DFT results

- alpha-quartz silica (P3₂21), pair made of substitutional Sn on the Si site and a F interstitial, charge 0, spin 1/2, about C1 symmetry, nucleus: Sn with 4 O at 1.90 to 2.07 Å and 1 F at 2.02 Å, part of the defect, 2.07 Å from the atom with the most spin: DFT-HSE06 (remark: HSE06, which gave the structure, may spread the hole too far; the isotropic part lacks core polarization) smallest-magnitude ¹¹⁹Sn A-tensor principal component 180 MHz, intermediate-magnitude principal component of the tin-119 hyperfine interaction 183 MHz, largest-magnitude ¹¹⁹Sn A-tensor principal component 213 MHz
- rutile tin dioxide, O vacancy, charge +1, spin 1/2, about C2v symmetry, nucleus: Sn with 6 O at 2.05 to 2.09 Å, 4.82 Å from the atom with the most spin, mean of 4 alike: DFT-HSE06 (remark: the isotropic part lacks core polarization) smallest-magnitude ¹¹⁹Sn A-tensor principal component -130 MHz, intermediate-magnitude principal component of the tin-119 hyperfine interaction -130 MHz, largest-magnitude ¹¹⁹Sn A-tensor principal component -132 MHz
- IGZO (P2/m), pair made of substitutional Sn on the In site and a Ga vacancy, Ga and Zn ordered in rows, charge -1, spin 1/2, on the In site with 6 O at a mean 2.19 Å, about C1 symmetry, nucleus: Sn with 6 O at 2.01 to 2.14 Å, part of the defect, 4.86 Å from the atom with the most spin: DFT-HSE06 (remark: the isotropic part lacks core polarization) smallest-magnitude ¹¹⁹Sn A-tensor principal component 9.14 MHz, intermediate-magnitude principal component of the tin-119 hyperfine interaction 10.3 MHz, largest-magnitude ¹¹⁹Sn A-tensor principal component 10.4 MHz
- α-Al2O3 (R-3c), Sn on Al's site, charge 0, spin 1/2, about C3 symmetry, nucleus: Sn with 6 O at 2.07 to 2.21 Å, part of the defect and with the most spin: DFT-HSE06 (remark: this charge is never the stable one; the isotropic part lacks core polarization) smallest-magnitude ¹¹⁹Sn A-tensor principal component -24556 MHz, intermediate-magnitude principal component of the tin-119 hyperfine interaction -24556 MHz, largest-magnitude ¹¹⁹Sn A-tensor principal component -24753 MHz